Task: estimate the HSE06-D3(BJ)//r2SCAN+rVV10 result for the reaction Al(PMe3)* + 3 F* → Al vacancy + AlF3(PMe3)(g) at a top Al atom (originally bonded to 5 F) on (11-20)-oriented α-AlF3 (1.39 nm^2 surface supercell) (remark: not checked against measurements).
Answer: desorption energy of the etch product 4.03 eV

Task: estimate the RPBE//rev-vdW-DF2 result for SiH2Br2 adsorbed on the (110) facet of Mo3Si with Si as the terminating layer (remark: the same calculation in rev-vdW-DF2 missed its lab check on binding energies; some starts fell apart, so it may be short-lived).
Answer: harmonic free energy of adsorption at 10 Pa (200 °C) 0.47 eV, harmonic free energy of adsorption at 10 Pa (300 °C) 0.73 eV and harmonic free energy of adsorption at 10 Pa (400 °C) 1.00 eV

Task: estimate the r2SCAN+rVV10 result for the reaction O-H* + SiMe3(OMe) → O-SiMe3* + MeOH (first ligand exchange) on alpha-cristobalite SiO2 (101) surface, single silanol coverage 4.9 /nm² (periodic surface cell, 1.63 nm²) (remark: this method missed its lab check on barriers).
Answer: activation barrier (from the adsorbed state) 1.30 eV, transition-state energy (relative to the separated reactants) 0.47 eV and reverse barrier (from the adsorbed products) 1.74 eV

Task: estimate the r2SCAN+rVV10 result for the reaction Zr(NMe2)4 → Zr(NMe2)3* + NMe2* (Zr(NMe2)4 = tetrakis(dimethylamido)zirconium) at a full inhibitor layer of butanethiol (bound by BuSH → C4H9S* + ½ H2; 6.1 per nm²), less one molecule per cell, on bare Cu(111) (1.48 nm² cell) (remark: a surface atom is drawn up, over an unknown barrier; an unconfirmed saddle).
Answer: reacting Zr-N distance at the transition state 3.54 Å and reacting N-Cu distance at the transition state 2.01 Å

Task: estimate the optB88-vdW//r2SCAN+rVV10 result for the reaction [C4H9O3P]H* + Hf(NMe2)4 → [C4H9O3P]Hf(NMe2)3* + HNMe2 (Hf(NMe2)4 = tetrakis(dimethylamido)hafnium) at a full inhibitor layer of butylphosphonic acid (bound by BuPO3H2 → PC4H10O3* + ½ H2; 5.9 per nm²), less one molecule per cell, on bare (110) face of molybdenum (simulation cell cross-section 1.54 nm²) (remark: not checked against measurements; a structure isn't fully relaxed; from a constrained structure, not a true saddle; the reference layer relaxed to a lower form).
Answer: transition-state energy (relative to the separated reactants) 3.19 eV and activation barrier (from the adsorbed state) 4.01 eV

Task: estimate the binary-encounter-Bethe (BEB) theory on Hartree-Fock orbitals with an ωB97M-V threshold result for gaseous MoO2S (name: dioxosulfidomolybdenum) (remark: not checked against measurements; Hartree-Fock's electronic state may differ from DFT's).
Answer: total electron-impact ionization cross section at 10 eV 0.0281 Å², total electron-impact ionization cross section at 12 eV 0.474 Å², total electron-impact ionization cross section at 15 eV 1.56 Å², total electron-impact ionization cross section at 20 eV 3.76 Å², total electron-impact ionization cross section at 30 eV 6.82 Å² and total electron-impact ionization cross section at 50 eV 9.35 Å²

Q: What does HSE06 give for Au on Cd's site in zinc-blende CdTe (F-43m)?
A: The distance from the Au atom to its nearest neighbour, Te (charge 0) is 2.73 Å, the displacement of the Au atom from the lattice site (charge 0) is 0.05 Å, the distance from the Au atom to its nearest neighbour, Te (charge -1) is 2.73 Å and the displacement of the Au atom from the lattice site (charge -1) is 0.04 Å.

Task: estimate the ωB97X-D3(BJ) result for gaseous GeCl2(PMe3)⁺ (doublet, cation of: dichloro(trimethylphosphine)germanium).
Answer: zero-point energy 3.225 eV

Q: What does PBE0-D4//rev-vdW-DF2 give for 1/2 Re2(CO)10(s) → ReC5O5(g) (C2/c molecular crystal with 2 formula units in the primitive unit cell) (remark: the same calculation in rev-vdW-DF2 missed its lab check on differences between like compounds)?
A: The static sublimation energy (no vibrations) is 171.2 kJ/mol and the sublimation enthalpy at 298 K is 165.2 kJ/mol.

Q: What does transition-state theory on CCSD(T)//PBE0-D3(BJ) give for the gas-phase reaction InH2(NHMe) → InH3 + HN=CH2 (remark: not checked against measurements)?
A: The log10 of the high-pressure rate constant in s⁻¹ (200 °C) is -3.4, the log10 of the high-pressure rate constant in s⁻¹ (300 °C) is -0.5 and the log10 of the high-pressure rate constant in s⁻¹ (400 °C) is 1.5.

Task: estimate the LC-ωPBE-D3(BJ)/SMD//B3LYP-D4 result for hydrolytic Si–N scission mediated by aqueous H3PO4 in a Si(NH2)3-NHSiH3 cluster representing silicon nitride (3 additional explicit water molecules, 1 M etchant, associative mechanism) (remark: this method missed its lab check; the change with temperature is unreliable; probably overstates the barrier, as another protonated group would leave first; ωB97M-V's Si-N barriers are far below those from measured etch rates).
Answer: log10 of the Eyring rate per bond in s⁻¹ (80 °C, 1 mol/L of etchant) -0.3 and log10 of the Eyring rate per bond in s⁻¹ (160 °C, 1 mol/L of etchant) 2.3

Task: estimate the r2SCAN+rVV10 result for a neutral N atom on C's site in H-covered 4H-SiC(0001) (0.98 nm² cell).
Answer: mean length of the N atom's bonds to the host (in the second atomic layer) 1.90 Å, mean length of the N atom's bonds to the host (in the fourth atomic layer) 1.91 Å and mean length of the N atom's bonds to the host (in the sixth atomic layer) 1.92 Å

Task: estimate the PBE0-D3(BJ)//ωB97X-D3(BJ) result for the gas-phase EI fragmentation pathway Ir(O2CH)3 + e⁻ → [Ir(O2CH)2]⁺ + O2CH + 2e⁻ (remark: not checked against measurements).
Answer: thermochemical threshold energy at 0 K 11.82 eV

Task: estimate the r²SCAN result for Re at the (10-12)[1-210] symmetric tilt grain boundary in hcp Ru (one solute atom per 0.69 nm²) (remark: this method missed its lab check).
Answer: segregation energy from a substitutional site in bulk Ru (negative if bound) (most stable site) -0.05 eV

Task: estimate the RPBE on rescaled PBEsol geometries result for a free-standing 0.2 nm thick (110) film of CoAl (Pm-3m) (1 atomic layer).
Answer: density of states at the Fermi level 0.600 states/(eV atom)

Q: What does r²SCAN give for H_i in a-In-Zn-O (In:Zn = 1:5) (charge state -1, H forms a hydroxyl on an O with two Zn neighbours (1.99, 2.03 Å) and one In (2.57 Å), nearest other O 1.66 Å from H) (remark: a learned potential made the glass; this method's wavenumbers just missed their lab check)?
A: The harmonic O-H stretch wavenumber is 3121 cm-1, the O-H bond length is 0.994 Å and the Bader charge of H is 0.60 e.

Task: estimate the DD-PBE0 result for hydrogen interstitial in low-density a-InGaZnO4 with a density of 4.75 g cm⁻³ (realization no. 1 of the 168-atom cell, electron chemical potential at the CBM, atomic reference ½H2) (remark: a learned potential made the glass; not checked against measurements; includes a lasting rearrangement of the glass).
Answer: formation energy at the most stable site (charge -1, as a hydroxyl beside two trapped electrons) -0.84 eV

Task: estimate the r2SCAN+rVV10 result for MoF6 adsorbate on a clean NiSi(010) substrate, space group Pnma (No. 62, standard setting), b shortest (molecular adsorption, coverage 0.89 nm⁻²) (remark: partly dissociated, with a bond stretched by over 18%; the thin slab distorts; the surface is metastable, as it has a lower form; at best metastable, as a reacted form is lower in r2SCAN+rVV10).
Answer: net Bader charge on the adsorbate -1.78 e, work function change on adsorption 0.98 eV and magnitude of the adsorbate's Hirshfeld spin moment 1.91 μB

Task: estimate the r2SCAN+rVV10 result for a zb-Al0.75Sc0.25N supercell whose cation sublattice is 8.33% hafnium and whose anion sublattice is 8.33% carbon (zero stress, one Al32Sc12Hf4C4N44 special quasirandom structure (SQS)) (remark: not checked against measurements).
Answer: energy relative to the wurtzite phase 135.4 meV per formula unit

Q: What does r2SCAN+rVV10 give for the reaction Mo(cht)(CO)3 → Mo(cht)(CO)2* + CO* (Mo(cht)(CO)3 = tricarbonyl(cycloheptatriene)molybdenum) on bare TiN(100) (1.16 nm² cell) (remark: this method missed its lab check on barriers; the adsorbed molecule has a nearly broken bond)?
A: The activation barrier (from the adsorbed state) is 1.26 eV.

Q: What does r2SCAN+rVV10 give for one triplet O2 molecule in amorphous SiO2 with one OH group to six Si (modelled as Si36O75H6) (at one cell's lowest site, centred 3.2 Å from the nearest atom of the undisturbed glass, closest contact O to O 3.13 Å, at rest) (remark: the glass is a bond-switching model; the search can miss sites where the gas takes an electron or reacts)?
A: The Bader charge of the molecule is -0.01 e, the share of the free molecule's spin that stays on it is 0.99, the bond length in the molecule is 1.225 Å, the largest displacement of an atom of the glass is 0.03 Å and the strain energy of the glass is 0.00 eV.

Task: estimate the LAK + Boltzmann transport result for CsCl-type RhAl(110) roughened by a half-monolayer strip of its own atoms between two straight steps (step edges separated by terraces of approximately 12.6 Å, cell area in the surface plane 75 Å²) (remark: the same calculation in r2SCAN missed its lab check on pure metals).
Answer: diffuseness 1 - p of electron scattering (share of drift momentum lost, 0 if specular) 0.330, added resistivity times thickness per surface of a thick film (averaged over current directions) 9.65 μΩ cm nm, added resistivity times thickness per surface of a thick film (current along [001], parallel to the steps) 10.21 μΩ cm nm and added resistivity times thickness per surface of a thick film (current along [1-10], across the steps) 9.05 μΩ cm nm

Q: What does r2SCAN+rVV10 give for the clean RuAl(110) surface after uptake of 12.0 N atoms/nm² (1.00 nm^2 surface supercell) (remark: a rebuilt layer, which a real surface needn't reach; from a provisional projection; r2SCAN+rVV10's magnetism here may be an artefact)?
A: The mean ICOHP of the intact back bonds to Ru before the modification (lifted surface Al bonded to 3 N of the added atoms) is -2.08 eV and the mean ICOHP of the intact back bonds to Ru after the modification (lifted surface Al bonded to 3 N of the added atoms) is -0.58 eV.

Q: What does RPBE ΔSCF on r2SCAN+rVV10 geometries give for a Cl atom (bonded to Al, and to Ir of the surface) of intact adsorbed AlMeCl2 on adsorbate-free Ir (111) facet (adsorbed at an areal density of 0.98/nm²) (remark: its lab check passed, but had no case like this)?
A: The core-level Cl 2p3/2 binding energy (from the Fermi level, calibrated to one measured line) is 198.56 eV.

Q: What does scalar-relativistic r2SCAN give for an isolated pair of neutral Cr and Sb atoms (lowest electronic state found, the interaction energy over the bare nuclei's repulsion) (remark: not checked against measurements)?
A: The screening function (2.2 Å apart) is -0.000127 and the screening function (2.4 Å apart) is -0.000217.

Task: estimate the RPBE result for one adsorbed Ir atom on an Ti(0001) substrate (remark: the same calculation in r2SCAN+rVV10 missed its lab check on metal adatoms).
Answer: adsorption energy from the free atom (negative if bound) -7.667 eV

Task: estimate the rev-vdW-DF2 result for a vacancy of N in free-standing monolayer h-BN (remark: such values missed their lab check).
Answer: transition level above valence band (+1/0) 1.83 eV, transition level relative to the vacuum level (+1/0) -4.14 eV, transition level above valence band (0/-1) 3.78 eV and transition level relative to the vacuum level (0/-1) -2.20 eV

Q: What does r2SCAN+rVV10 give for 6-atom Co nucleus on an Ag(111) substrate (most stable of the structures adsorbed flat)?
A: The shortest Co-Co distance within the cluster is 2.34 Å, the shortest distance to a surface Ag atom is 2.58 Å, the net Bader charge on the cluster is 0.64 e, the net Hirshfeld spin moment on the cluster is 12.3 μB and the adhesion energy against the free cluster frozen in this shape (positive if bound) is 7.87 eV.

Q: What does r²SCAN give for K solute at the Σ9(221)[1-10] STGB in fcc Au (one Au atom replaced by solute per 0.77 nm² of GB, 0.6 Å from the boundary plane) (remark: this method missed its lab check)?
A: The segregation energy from a substitutional site in bulk Au (negative if bound) is -0.13 eV.

Q: What does r²SCAN give for an O atom (bonded to 3 Zn; to 4 Zn without the defect; 3.31 Å from the defect) at interstitial H (charge -1; as a hydroxyl; nearest metals Zn at 2.4 Å, Zn at 2.4 Å, Zn at 2.6 Å, Zn at 2.6 Å and Zn at 2.7 Å) in amorphous oxide of Ga and Zn in the atomic ratio 1:5 (remark: not checked against measurements; a learned potential made the glass; metals trap two of the electrons, and in HSE06 such forms are almost never as stable as charge +1; includes a lasting rearrangement of the glass; without the cell's charged background, about 0.2 eV higher per unit of positive charge; with the core hole its sign may differ)?
A: The initial-state O 1s binding-energy shift (relative to its element's mean in the defect-free film) is -0.69 eV and the initial-state O 1s binding-energy shift (relative to the same atom without the defect) is -1.09 eV.

Task: estimate the PBEsol on rescaled r2SCAN geometries result for a free-standing (100) nanofilm (thickness 0.72 nm) of cubic NiAl (Pm-3m) (5 atomic layers, Al-terminated on both sides, ordered H adlayer of 6.1 atoms/nm² on the top surface, T = 300 K, transport along [011]) (remark: not checked against measurements).
Answer: ballistic conductance per width (Fermi level shifted by -0.2 eV) 8.06 G₀/nm, ballistic conductance per width (Fermi level shifted by -0.1 eV) 7.70 G₀/nm, ballistic conductance per width (Fermi level shifted by +0.1 eV) 8.80 G₀/nm and ballistic conductance per width (Fermi level shifted by +0.2 eV) 8.70 G₀/nm

Q: What does r2SCAN + Boltzmann transport give for Si-terminated C49 TiSi2(010) with a flat, clean surface (cut with its top layer 1.99 Å above the next (Ti) layer, primitive surface cell) (remark: this method missed its lab check on pure metals)?
A: The diffuseness 1 - p of electron scattering (share of drift momentum lost, 0 if specular) is 0.075, the added resistivity times thickness per surface of a thick film (averaged over current directions) is 1.75 μΩ cm nm, the added resistivity times thickness per surface of a thick film (current along [100]) is 2.92 μΩ cm nm, the added resistivity times thickness per surface of a thick film (current along [001]) is 0.61 μΩ cm nm, the diffuseness 1 - p of electron scattering (share of drift momentum lost, 0 if specular) (before relaxation) is 0.055 and the added resistivity times thickness per surface of a thick film (if it were fully diffuse) is 23.39 μΩ cm nm.